(110) Pt₅Ni₄ surface in I4/mmm, no. 139, 11.3 Å film
functional: PBEsol+DMFT
maximum dynamically screened moment of a d shell in the paramagnetic state: 0.543 Bohr magnetons
instantaneous d-shell moment (maximum over sites): 1.072 Bohr magnetons
quasiparticle mass enhancement: 1.786